Simulation summary

crystal & space group & theory & volume [Å³/atom] \\
\hline
trigonal PtNa$_{2}$Br$_{6}$ & P-31m & r²SCAN+rVV10 & 27.3 \\
Cs2BrCl & R-3m & r²SCAN+rVV10 & 44.2 \\
tetragonal Fe$_{2}$KS$_{4}$ & I4/m & r²SCAN+rVV10 & 22.5 \\
Li3MnScO5 & C2/m & r²SCAN & 9.0 \\
HfCCl8 & P-1 & r²SCAN+rVV10 & 26.3 \\
Ba2Ag2PdS4 & C2/m & r²SCAN+rVV10 & 28.5 \\
hexagonal NiKSe & P6$_{3}$/mmc & PBEsol & 22.7 \\
tetragonal Pb$_{2}$Mg$_{2}$LaNa & P4/nmm & r²SCAN & 29.2 \\